Crystal	Space group	System	Theory	Remark	log₁₀ c_v for 50% Ar trapping at 100 °C (c_v in vacancies per host atom)	log₁₀ c_v for 50% Ar trapping at 400 °C (c_v in vacancies per host atom)	log₁₀ c_v for 50% Ar trapping at 800 °C (c_v in vacancies per host atom)
CuAl2	I4/mcm	Ar trapped at a vacancy of Al	PBEsol on rescaled r2SCAN geometries	not checked against measurements; the small cell strains the interstitial, raising its energy	-37.6	-21.0	-13.3